Simulation summary

HISS run on rhombohedral lanthanum aluminate, Ca_La, M_tot = 2 μ_B at q = +1, M_tot = 1 μ_B at q = 0 (remark: such values missed their lab check) finished: effective vibrational quantum ħΩ at charge +1 along the generalized coordinate Q between charge states +1 and 0 = 30 meV, relaxation energy in charge state 0, from the equilibrium geometry of charge state +1 = 1.37 eV, S (q = 0, from the q = +1 geometry) = 35, effective vibrational quantum ħΩ at charge 0 along the generalized coordinate Q between charge states +1 and 0 = 34 meV, emission FWHM at 0 K for electron capture in charge state +1 = 0.59 eV
rev-vdW-DF2 run on Pt(CH3C(O)CHC(CH2)O)(acac) adsorbed on Pt(111), acac: acetylacetonate finished: net Bader charge of the adsorbate = 0.27 e, adsorption-induced work function shift Δφ for a surface area of 1.69 nm² per adsorbate = -1.22 eV, highest harmonic wavenumber of the adsorbate = 3059 cm⁻¹